Computed values

- a-GaZnO (Ga:Zn = 1:1), O atom (bonded to 1 Ga and 2 Zn; 3.22 Å from the defect) at an O vacancy (charge +2; the missing O was bonded to 2 Ga and 1 Zn; nearest metals Ga at 1.8 Å, Zn at 2.5 Å, Ga at 2.6 Å, Ga at 2.7 Å and Ga at 3.4 Å): LAK on r2SCAN geometries (remark: such values missed their lab check; a learned potential made the glass; includes a lasting rearrangement of the glass) ¹⁷O quadrupolar coupling constant C_Q 4.79 MHz
- amorphous InGaZnO_x (In/Ga/Zn molar ratio 5/1/6), O atom (bonded to 2 In and 1 Ga; 3.93 Å from the defect) at an O vacancy with one H 2.7 Å away (charge -1; as H on metal; the missing O was bonded to 1 In, 1 Ga and 1 Zn; the metals nearest to the vacant site are Ga at 1.6 Å, Zn at 1.7 Å, In at 2.3 Å, Zn at 3.2 Å and Zn at 3.7 Å): r²SCAN (remark: such values missed their lab check; a learned potential made the glass; it may ionize in a larger cell; metals trap two of the electrons, and in HSE06 such forms are almost never as stable as charge +1) ¹⁷O quadrupolar coupling constant C_Q 4.70 MHz, η_Q 0.71
- amorphous InGaZnO_x (In/Ga/Zn molar ratio 1/1/2), O atom (bonded to 1 In and 2 Ga; 3.02 Å from the defect) at an O vacancy (charge 0; the missing O was bonded to 2 Ga and 1 Zn; nearest metals Ga at 1.5 Å, Ga at 1.7 Å, Zn at 2.0 Å, Zn at 3.5 Å and Ga at 3.6 Å): r²SCAN (remark: such values missed their lab check; a learned potential made the glass) ¹⁷O quadrupolar coupling constant C_Q 5.16 MHz, η_Q 0.47
- a-InGaO (In:Ga = 1:2), O atom (bonded to 2 In and 1 Ga at 1.84 to 2.18 Å), defect-free, melt-quenched sample 8: r²SCAN (remark: such values missed their lab check; a learned potential made the glass) ¹⁷O quadrupolar coupling constant C_Q 5.84 MHz, η_Q 0.20
- amorphous In-Zn oxide (In:Zn = 1:3), O atom (bonded to 1 In and 3 Zn; 3.84 Å from the defect) at two interstitial H from a split H2 (charge 0; as one H on metal and a hydroxyl; the metals nearest to either H are Zn at 1.6 Å, Zn at 2.3 Å, Zn at 2.4 Å, Zn at 2.4 Å and Zn at 2.6 Å): r²SCAN (remark: such values missed their lab check; a learned potential made the glass) ¹⁷O quadrupolar coupling constant C_Q 2.03 MHz, η_Q 0.74
- a-GaZnO (Ga:Zn = 5:1), O atom (bonded to 3 Ga; 3.92 Å from the defect) at interstitial H (charge +1; as a hydroxyl; nearest metals Ga at 2.3 Å, Ga at 2.4 Å, Ga at 2.7 Å, Ga at 2.9 Å and Ga at 3.0 Å): r²SCAN (remark: such values missed their lab check; a learned potential made the glass) ¹⁷O quadrupolar coupling constant C_Q 4.57 MHz, η_Q 0.53
- amorphous InGaZnO_x (In/Ga/Zn molar ratio 5/1/3), O atom (bonded to 2 In and 2 Zn; 2.68 Å from the defect) at interstitial H (charge -1; as a hydroxyl; nearest metals In at 2.5 Å, In at 2.5 Å, Zn at 2.5 Å, In at 2.6 Å and In at 2.7 Å): HSE06 on r2SCAN geometries (remark: such values missed their lab check; a learned potential made the glass; it may ionize in a larger cell; metals trap two of the electrons, and in HSE06 such forms are almost never as stable as charge +1; includes a lasting rearrangement of the glass) ¹⁷O quadrupolar coupling constant C_Q -2.03 MHz
- amorphous InGaZnO_x (In/Ga/Zn molar ratio 2/1/3), O atom (bonded to 1 In, 1 Ga and 1 Zn; 3.95 Å from the defect) at an O vacancy holding one H (charge -1; as H on metal; the missing O was bonded to 2 In and 2 Zn; nearest metals In at 2.2 Å, In at 2.3 Å, Zn at 2.4 Å, Ga at 2.9 Å and Zn at 3.0 Å): LAK on r2SCAN geometries (remark: such values missed their lab check; a learned potential made the glass; it may ionize in a larger cell; metals trap two of the electrons, and in HSE06 such forms are almost never as stable as charge +1) ¹⁷O quadrupolar coupling constant C_Q 4.30 MHz
- amorphous InGaZnO_x (In/Ga/Zn molar ratio 3/2/1), O atom (bonded to 3 In and 1 Zn at 2.06 to 2.27 Å), defect-free, melt-quenched sample 5: r²SCAN (remark: such values missed their lab check; a learned potential made the glass) ¹⁷O quadrupolar coupling constant C_Q 3.09 MHz, η_Q 0.41
- amorphous InGaZnO_x (In/Ga/Zn molar ratio 3/1/1), O atom (bonded to 1 In, 1 Ga and 1 Zn at 1.84 to 2.12 Å), defect-free, melt-quenched sample 6: r²SCAN (remark: such values missed their lab check; a learned potential made the glass) ¹⁷O quadrupolar coupling constant C_Q 4.57 MHz, η_Q 0.79
- amorphous InGaZnO_x (In/Ga/Zn molar ratio 2/1/1), O atom (bonded to 2 In, 1 Ga and 1 Zn; 2.80 Å from the defect) at an O vacancy holding one H (charge -1; as H on metal; the missing O was bonded to 3 In and 1 Zn; nearest metals Zn at 1.7 Å, In at 1.9 Å, In at 2.0 Å, In at 2.4 Å and Ga at 3.7 Å): r²SCAN (remark: such values missed their lab check; a learned potential made the glass; it may ionize in a larger cell; metals trap two of the electrons, and in HSE06 such forms are almost never as stable as charge +1) ¹⁷O quadrupolar coupling constant C_Q 1.10 MHz, η_Q 0.84
- amorphous In-Ga-Zn oxide (In:Ga:Zn = 2:1:2), O atom (neighbours In at 2.03 Å (which has 4 O), Zn at 2.05 Å (3 O), In at 2.13 Å (5 O), In at 2.29 Å (6 O); 2.96 Å from the defect) at an O vacancy with one H 2.2 Å away (charge -1; as H on metal; the missing O was bonded to 1 In and 3 Zn; the metals nearest to the vacant site are Zn at 1.5 Å, In at 1.9 Å, Zn at 2.4 Å, Zn at 2.5 Å and Zn at 3.7 Å): HSE06 on r2SCAN geometries (remark: such values missed their lab check; a learned potential made the glass; metals trap two of the electrons, and in HSE06 such forms are almost never as stable as charge +1) ¹⁷O quadrupolar coupling constant C_Q -2.59 MHz, η_Q 0.77
- amorphous In-Zn oxide (In:Zn = 5:1), O atom (bonded to 4 In at 2.14 to 2.39 Å), defect-free, quenched sample 5: r²SCAN (remark: such values missed their lab check; a learned potential made the glass) ¹⁷O quadrupolar coupling constant C_Q 1.26 MHz, η_Q 0.43
- amorphous In-Ga-Zn oxide (In:Ga:Zn = 1:2:1), O atom (bonded to 2 In and 2 Ga; to 1 In and 2 Ga without the defect; 3.38 Å from the defect) at an O vacancy (charge +2; the missing O was bonded to 1 In, 1 Ga and 1 Zn; nearest metals Ga at 1.9 Å, Zn at 2.1 Å, In at 3.0 Å, In at 3.1 Å and In at 3.4 Å): HSE06 on r2SCAN geometries (remark: such values missed their lab check; a learned potential made the glass; the structure isn't a minimum in HSE06; includes a lasting rearrangement of the glass) ¹⁷O quadrupolar coupling constant C_Q 3.22 MHz
- amorphous In-Ga oxide (In:Ga = 1:5), O atom (bonded to 1 In and 3 Ga; to 1 In and 2 Ga without the defect; 3.92 Å from the defect) at an O vacancy (charge +2; the missing O was bonded to 3 Ga; nearest metals Ga at 1.9 Å, Ga at 2.2 Å, Ga at 2.8 Å, Ga at 3.0 Å and Ga at 3.3 Å): HSE06 on r2SCAN geometries (remark: such values missed their lab check; a learned potential made the glass; includes a lasting rearrangement of the glass) ¹⁷O quadrupolar coupling constant C_Q -2.29 MHz
- a-InZnO (In:Zn = 2:1), O atom (bonded to 2 In and 2 Zn at 1.96 to 2.33 Å), defect-free, melt-quenched sample 4: r²SCAN (remark: such values missed their lab check; a learned potential made the glass; the sign means little, as η is near 1) ¹⁷O quadrupolar coupling constant C_Q 1.66 MHz, η_Q 0.90
- amorphous InGaZnO_x (In/Ga/Zn molar ratio 1/3/2), O atom (bonded to 1 In and 3 Zn; 2.80 Å from the defect) at an O vacancy holding two H (charge 0; as two H on metals; the missing O was bonded to 1 Ga and 3 Zn; nearest metals Zn at 1.7 Å, Zn at 2.0 Å, Ga at 2.3 Å, Zn at 2.9 Å and Ga at 3.2 Å): r²SCAN (remark: such values missed their lab check; a learned potential made the glass) ¹⁷O quadrupolar coupling constant C_Q -3.08 MHz, η_Q 0.72
- a-InZnO (In:Zn = 1:1), O atom (bonded to 4 In at 2.07 to 2.26 Å), defect-free, melt-quenched sample 5: r²SCAN (remark: such values missed their lab check; a learned potential made the glass) ¹⁷O quadrupolar coupling constant C_Q -1.48 MHz, η_Q 0.61
- a-InGaZnO₄ obtained at a quenching rate of 3 K ps⁻¹, O atom (bonded to 3 In and 1 Zn; 3.84 Å from the defect) at interstitial H (charge +1; as a hydroxyl; nearest metals Ga at 2.3 Å, Ga at 2.6 Å, In at 2.8 Å, Zn at 2.9 Å and In at 3.0 Å): HSE06 on r2SCAN geometries (remark: such values missed their lab check; a learned potential made the glass; includes a lasting rearrangement of the glass; the sign means little, as η is near 1) ¹⁷O quadrupolar coupling constant C_Q -2.02 MHz
- amorphous InGaZnO_x (In/Ga/Zn molar ratio 2/3/1), O atom (bonded to 1 In, 1 Ga and 1 Zn at 1.81 to 2.13 Å), defect-free, melt-quenched sample 7: r²SCAN (remark: such values missed their lab check; a learned potential made the glass) ¹⁷O quadrupolar coupling constant C_Q 5.43 MHz, η_Q 0.74
- amorphous InGaZnO_x (In/Ga/Zn molar ratio 1/4/1), O atom (bonded to 3 Ga and 1 Zn; 2.97 Å from the defect) at an O vacancy holding one H (charge -1; as H on metal; the missing O was bonded to 1 In, 2 Ga and 1 Zn; nearest metals Zn at 2.1 Å, In at 2.2 Å, Ga at 2.2 Å, Ga at 2.8 Å and Zn at 3.1 Å): LAK on r2SCAN geometries (remark: such values missed their lab check; a learned potential made the glass; it may ionize in a larger cell; metals trap two of the electrons, and in HSE06 such forms are almost never as stable as charge +1) ¹⁷O quadrupolar coupling constant C_Q -3.34 MHz
- Ga₂O₃ in the amorphous state, O atom (bonded to 3 Ga at 1.85 to 2.02 Å), defect-free, melt-quenched sample 8: HSE06 on r2SCAN geometries (remark: such values missed their lab check; a learned potential made the glass) ¹⁷O quadrupolar coupling constant C_Q 6.63 MHz
- amorphous In-Zn oxide (In:Zn = 1:5), O atom (bonded to 1 In and 3 Zn; 3.93 Å from the defect) at an O vacancy holding one H (charge -1; as H on metal; the missing O was bonded to 2 In and 2 Zn; nearest metals Zn at 1.8 Å, Zn at 2.0 Å, In at 2.3 Å, In at 2.7 Å and Zn at 3.4 Å): HSE06 on r2SCAN geometries (remark: such values missed their lab check; a learned potential made the glass; it may ionize in a larger cell; metals trap two of the electrons, and in HSE06 such forms are almost never as stable as charge +1) ¹⁷O quadrupolar coupling constant C_Q 1.42 MHz
- a-InGaO (In:Ga = 2:1), O atom (bonded to 3 In at 2.07 to 2.09 Å), defect-free, melt-quenched sample 6: r²SCAN (remark: such values missed their lab check; a learned potential made the glass) ¹⁷O quadrupolar coupling constant C_Q 4.46 MHz, η_Q 0.52
- a-InGaO (In:Ga = 1:1), O atom (bonded to 1 In and 2 Ga; 2.90 Å from the defect) at an O vacancy with one H 3.7 Å away (charge -1; as H on metal; the missing O was bonded to 1 In and 2 Ga; the metals nearest to the vacant site are In at 1.5 Å, In at 2.0 Å, In at 2.4 Å, In at 3.3 Å and Ga at 3.3 Å): r²SCAN (remark: such values missed their lab check; a learned potential made the glass; it may ionize in a larger cell; metals trap two of the electrons, and in HSE06 such forms are almost never as stable as charge +1) ¹⁷O quadrupolar coupling constant C_Q 5.53 MHz, η_Q 0.54
- amorphous Ga-Zn oxide (Ga:Zn = 1:5), O atom (bonded to 4 Zn; 3.17 Å from the defect) at an O vacancy (charge 0; the missing O was bonded to 4 Zn; nearest metals Zn at 1.3 Å, Zn at 1.7 Å, Zn at 1.8 Å, Zn at 2.9 Å and Zn at 3.5 Å): HSE06 on r2SCAN geometries (remark: such values missed their lab check; a learned potential made the glass) ¹⁷O quadrupolar coupling constant C_Q -3.20 MHz
- a-GaZnO (Ga:Zn = 1:2), O atom (bonded to 4 Zn; 3.02 Å from the defect) at an O vacancy with one H 3.9 Å away (charge -1; as H on metal; the missing O was bonded to 4 Zn; the metals nearest to the vacant site are Zn at 1.6 Å, Zn at 1.8 Å, Zn at 1.9 Å, Zn at 2.1 Å and Zn at 2.9 Å): HSE06 on r2SCAN geometries (remark: such values missed their lab check; a learned potential made the glass; it may ionize in a larger cell; metals trap two of the electrons, and in HSE06 such forms are almost never as stable as charge +1; the sign means little, as η is near 1) ¹⁷O quadrupolar coupling constant C_Q -2.48 MHz
- a-InGaO (In:Ga = 3:1), O atom (bonded to 2 In and 1 Ga; 3.58 Å from the defect) at interstitial H (charge -1; as H on metal; nearest metals In at 1.8 Å, In at 2.0 Å, Ga at 2.9 Å, In at 3.1 Å and In at 3.3 Å): HSE06 on r2SCAN geometries (remark: such values missed their lab check; a learned potential made the glass; usually not the lowest form at this charge) ¹⁷O quadrupolar coupling constant C_Q 5.50 MHz
- amorphous Ga-Zn oxide (Ga:Zn = 2:1), O atom (bonded to 2 Ga and 1 Zn; 2.61 Å from the defect) at interstitial H (charge -1; as H on metal; nearest metals Ga at 1.6 Å, Zn at 2.1 Å, Ga at 2.3 Å, Ga at 2.9 Å and Ga at 3.1 Å): LAK on r2SCAN geometries (remark: such values missed their lab check; a learned potential made the glass; usually not the lowest form at this charge; includes a lasting rearrangement of the glass) ¹⁷O quadrupolar coupling constant C_Q 2.79 MHz
- amorphous InGaZnO_x (In/Ga/Zn molar ratio 1/3/6), O atom (bonded to 2 Ga and 1 Zn; 2.72 Å from the defect) at an O vacancy holding one H (charge -1; as H on metal; the missing O was bonded to 1 Ga and 2 Zn; nearest metals Ga at 1.8 Å, Zn at 1.9 Å, Zn at 2.5 Å, Ga at 2.9 Å and Zn at 3.4 Å): LAK on r2SCAN geometries (remark: such values missed their lab check; a learned potential made the glass; it may ionize in a larger cell; metals trap two of the electrons, and in HSE06 such forms are almost never as stable as charge +1) ¹⁷O quadrupolar coupling constant C_Q 3.86 MHz
- amorphous InGaZnO_x (In/Ga/Zn molar ratio 10/1/1), O atom (bonded to 3 In and 1 Ga; 3.99 Å from the defect) at an O vacancy with one H 2.1 Å away (charge -1; as H on metal; the missing O was bonded to 3 In and 1 Zn; the metals nearest to the vacant site are In at 1.6 Å, In at 1.8 Å, Zn at 2.4 Å, In at 2.8 Å and In at 3.5 Å): HSE06 on r2SCAN geometries (remark: such values missed their lab check; a learned potential made the glass; it may ionize in a larger cell; metals trap two of the electrons, and in HSE06 such forms are almost never as stable as charge +1) ¹⁷O quadrupolar coupling constant C_Q -2.64 MHz
- amorphous In-Ga-Zn oxide (In:Ga:Zn = 4:1:1), O atom (bonded to 3 In and 1 Zn; 2.76 Å from the defect) at an O vacancy holding two H (charge +2; as one H on metal and a hydroxyl; the missing O was bonded to 3 In; nearest metals In at 2.1 Å, In at 2.1 Å, In at 2.2 Å, In at 3.0 Å and In at 3.5 Å): HSE06 on r2SCAN geometries (remark: such values missed their lab check; a learned potential made the glass; the structure isn't a minimum in HSE06) ¹⁷O quadrupolar coupling constant C_Q -1.05 MHz